First-principles data

According to DFT (r2SCAN), InGa3Al4Sb8 (C2) has a reciprocal of the direction-averaged inverse hole effective mass of 0.125 m₀.
According to r2SCAN+rVV10, a sheet of ordered Sn$_{0.5}$Ge$_{0.5}$S$_{0.5}$Te$_{0.5}$ (Pm) (1 ML) has a reciprocal of the direction-averaged inverse hole effective mass of 0.151 m₀.
According to DFT (PBEsol), MgCdAgInS$_{4}$ (Cm) (remark: doubtful) has a reciprocal of the direction-averaged inverse hole effective mass of 0.321 m₀.
At the rMS-RPBEl level, Zr$_{4}$SO$_{3}$H$_{4}$Br$_{4}$ (R3m) shows a reciprocal of the direction-averaged inverse hole effective mass of 2.022 m₀.
According to r2SCAN+D3(BJ), boron monoselenide (BSe) (Fmm2) has a reciprocal of the direction-averaged inverse hole effective mass of 0.646 m₀.
At the DFT-LDA level, ZrHf$_{2}$Se$_{6}$ (P$\bar{3}$1m) shows a reciprocal of the direction-averaged inverse hole effective mass of 0.282 m₀.
At the HSE12 level, magnesium telluride (MgTe) (Fm$\bar{3}$m) (remark: doubtful) shows a reciprocal of the direction-averaged inverse hole effective mass of 0.416 m₀.
According to r2SCAN-L, MgTi$_{3}$O$_{6}$ (R$\bar{3}$) has a reciprocal of the direction-averaged inverse hole effective mass of 2.621 m₀.
According to r2SCAN+rVV10, a sheet of PbSnTe$_{2}$ (Amm2) (2-layer) has a reciprocal of the direction-averaged inverse hole effective mass of 0.119 m₀.
At the r2SCAN+D3(BJ)+SOC level, KBiSTe (R3m) (remark: doubtful) shows a reciprocal of the direction-averaged inverse hole effective mass of 0.346 m₀.
According to DFT (PBEsol), Zn$_{2}$AgF$_{5}$ (Cmcm) (remark: doubtful) has a reciprocal of the direction-averaged inverse hole effective mass of 4.217 m₀.
At the MS-PBEl level, Cs2In2As2O (C2/m) (remark: doubtful) shows a reciprocal of the direction-averaged inverse hole effective mass of 0.492 m₀.
According to DFT (r2SCAN), Lu$_{2}$SiGeO$_{7}$ (Cm) (remark: doubtful) has a reciprocal of the direction-averaged inverse hole effective mass of 2.955 m₀.
At the r2SCAN+D3(BJ) level, a sheet of silicon monoselenide (SiSe) (Cmc2$_{1}$) (2-layer) shows a reciprocal of the direction-averaged inverse hole effective mass of 1.108 m₀.
According to rVV10, a sheet of ordered W$_{0.5}$Mo$_{0.5}$Te$_{2}$ (Cmm2) (1 ML) has a reciprocal of the direction-averaged inverse hole effective mass of 0.551 m₀.
According to DFT (r2SCAN), Ba3Bi2S8 (P-3m1) has a reciprocal of the direction-averaged inverse hole effective mass of 1.175 m₀.